Calculated properties

Task: estimate the RPBE result for C diffusion along the coincidence interface of Ir(111) with TiN(001) (surface cell ratio 16:11, misorientation 4.3°, ε1 = 3.6% and ε2 = 0.3% in TiN) (remark: the same calculation in r2SCAN missed its lab check; an idealized interface).
Answer: segregation energy from its most stable site in bulk Ir (negative if bound) -2.21 eV

Task: estimate the rev-vdW-DF2 result for atomic N adsorbed on Mo(110) precovered with 1.1 PhMe per nm² (A = 1.75 nm²) (remark: this method missed its lab check on clean surfaces; the clean surface's cell may differ in width).
Answer: change in adsorption energy from the clean surface (positive if weaker) -0.05 eV

Q: What does r2SCAN ΔSCF on HSE06 geometries give for a Si atom (bonded to 3 N at 1.76 to 1.85 Å and 1 Si at 2.58 Å; 1.7 Å from the defect's centre; 4.5 Å into the amorphous Si3N4 from the interface at the Ga face (0001) of GaN) at an N vacancy (charge -1; 3.4 Å into the amorphous Si3N4 from the interface at the Ga face (0001) of GaN) in a stack of Si3N4/GaN (polar faces) (remark: atoms' shifts narrowly missed their lab check; one small model of the interface; the frozen core made Si's shifts 12% too large in test molecules)?
A: The core-level Si 2p binding-energy shift (relative to the mean line inside the amorphous Si3N4 without the defect) is -1.91 eV.

Task: estimate the TASK on r2SCAN geometries result for Br-doped ZnTe (F-43m, 5.6×10²⁰ cm⁻³, 3.12% of Te sites substituted) (ordered doping with neutral centers, lattice parameters constrained to undoped r2SCAN+rVV10 values, excluding spin-orbit coupling) (remark: not checked against measurements).
Answer: band velocity relative to the undoped band's (corrected for the array's band folding, at the Fermi surface) 0.98, spectral weight kept by the unfolded band (at the Fermi surface) 93 %, share of the band on Br (at the Fermi surface) 3.4 % and share of the band on the replaced atom before doping (at the Fermi surface) 1.4 %